Calculated properties

Within r²SCAN, the antiperovskite Y3SnC(100) surface (top layer YSn, then Y2C and, on the other side, top layer Y2C, then YSn) is found to have a mean surface energy of 1.06 J/m² and a mean tensile surface stress averaged over directions of 1.7 N/m.